Cs2HgI4 (P2_1) by HSE06@PBE → theoretical lowest direct band-gap energy E_dir 2.948 eV
Na3CuCl4 (P-43m), lattice fixed to that of Na3CuBr4 by HSEsol → theoretical lowest direct band-gap energy E_dir 3.257 eV